First-principles data

| crystal | case | functional | remark | desorption energy of the etching product [eV] |
|---|---|---|---|---|
| fluorinated m-ZrO2(-111), F areal density 18.0 × 10¹⁴ cm⁻² | reaction Zr* + 4 F* → Zr vacancy + ZrF4(g) at a top Zr atom (originally bonded to 6 F; already out on the surface, 6.4 Å from its lattice site), in a rebuilt form of the surface, 1.33 nm² cell | rev-vdW-DF2//r2SCAN+rVV10 | not checked against measurements; the surface has many rebuilt forms, and lower ones may exist; the surface is metastable, as it has a lower form | 2.01 |
| six-coordinate site of α-AlF3(01-12) | reaction Al(py)* + 3 F* → Al vacancy + AlF3(py)(g) (py = pyridine) at a top Al atom (originally bonded to 6 F), 1.92 nm² cell | HSE06-D3(BJ)//r2SCAN+rVV10 | not checked against measurements; a state may be metastable | 5.20 |